Compound & Space group & System & Method & Remark & Result \\
\hline
RuTi & Pm3̄m & Na replacing Ru & r2SCAN & not checked against measurements & Na impurity formation energy, referenced to bulk Na and bulk Ru 4.28 eV \\
RuSi & Pm3̄m & Ga replacing Si & RPBE on r²SCAN geometries & not checked against measurements; may not be converged with the cell's size & Ga impurity formation energy, referenced to bulk Ga and bulk Si 0.29 eV \\
NbSi₂ & P6₂22 & Al interstitial & PBEsol on r²SCAN geometries & not checked against measurements; it pushes an atom of Si off its site & heat of solution of Al from bulk aluminum 3.52 eV \\
MoN & Pnma & In replacing N & optB86b-vdW on r²SCAN geometries & not checked against measurements; the perfect host can distort, which makes this less sure & heat of solution of indium (references: bulk In, N₂) 9.14 eV \\
an extra Sb atom in amorphous Ta50C25N25 & - & relaxed from the largest voids, mean over sites & r2SCAN & not checked against measurements; a learned potential made the glass & heat of solution relative to bulk Sb 2.23 eV \\
ZrB₂ & P6/mmm & In replacing Zr & PBEsol on r²SCAN geometries & not checked against measurements; may not be converged with the cell's size & In impurity formation energy, referenced to bulk In and bulk Zr 5.72 eV \\
one excess Ag atom in methyl-terminated silicate glass (SiCOH) having 2 methyl groups per 3 Si atoms & - & total charge +2, EF halfway between the band edges, sample mean over cells with the metal at each cell's lowest-energy site & DD-PBE0 on r²SCAN geometries & not checked against measurements; the glass is a bond-switching model; this method may prefer other sites & solution energy referenced to the isolated Ag atom 2.82 eV \\
CoSi₂ & Fm3̄m & K replacing Co & optB86b-vdW on r²SCAN geometries & not checked against measurements & K impurity formation energy, referenced to bulk K and bulk Co 6.55 eV \\
Au & Fm3̄m & F–vacancy complex, fluorine uptake from HF with H₂ evolution, at a site bordered by 12 Au, counting the cost of creating the vacancy & PBEsol on rescaled r²SCAN geometries & not checked against measurements; it has a very soft mode at the vacancy, so its vibrations are rough & solution energy including r2SCAN zero-point energy 2.05 eV \\
an extra Ni atom in amorphous ZrO2 & - & charge +2, Fermi level at mid-gap, mean over cells' lowest sites & DD-PBE0 on r²SCAN geometries & not checked against measurements; a learned potential made the glass & solution energy referenced to the isolated Ni atom -4.52 eV \\
TaN & P6̄m2 & Li replacing Ta, chemical potentials bounded by the elemental phases or spontaneous vacancy formation, competing compounds not considered & PBEsol on r²SCAN geometries & not checked against measurements; a structure wasn't relaxed in its final electronic state & heat of solution of bulk lithium at the Ta-rich limit 2.30 eV; heat of solution of bulk lithium at the N-rich limit -0.36 eV \\
TiAl3 & I4/mmm & Cd on Ti's site, rich limits set by the pure elements or spontaneous vacancies, ignoring other compounds & PBEsol on r²SCAN geometries & not checked against measurements & heat of solution of bulk cadmium at the Ti-rich limit 2.65 eV; heat of solution of bulk cadmium at the Al-rich limit 1.03 eV \\
TiSi & Pnma & Mn replacing Si & RPBE on r²SCAN geometries & not checked against measurements & Mn impurity formation energy, referenced to bulk Mn and bulk Si 1.80 eV \\
an extra Ag atom in amorphous Ga2O3 & - & charge +2, Fermi level at mid-gap, mean over cells' lowest sites & r²SCAN+rVV10 on r²SCAN geometries & not checked against measurements; a learned potential made the glass & heat of solution relative to bulk Ag 0.75 eV; solution energy referenced to the isolated Ag atom -2.42 eV \\
TiSi₂ & Fddd & Sb replacing Si, chemical potentials bounded by the elemental phases or spontaneous vacancy formation, competing compounds not considered & RPBE on r²SCAN geometries & not checked against measurements & heat of solution of bulk antimony at the Ti-rich limit 0.36 eV; heat of solution of bulk antimony at the Si-rich limit 1.14 eV \\
TaB₂ & P6/mmm & Sb replacing B & PBEsol on r²SCAN geometries & not checked against measurements & Sb impurity formation energy, referenced to bulk Sb and bulk B 10.49 eV \\